Simulation summary

AlMo<sub>2</sub>W [P4<sub>2</sub>/mmc], neutral Mo-on-Al antisite defect, 32-atom cell, from the pure elements
functional: DFT-HSE06
remark: doubtful: it includes the strain energy of another functional's geometry
defect formation energy: 1.92 eV

MnAg<sub>2</sub>SbSe<sub>4</sub> [Pmn2<sub>1</sub>], neutral vacancy on the Sb sublattice, 32-atom cell, from the pure elements
functional: DFT (LDA)
remark: doubtful: it includes the strain energy of another functional's geometry
defect formation energy: 2.43 eV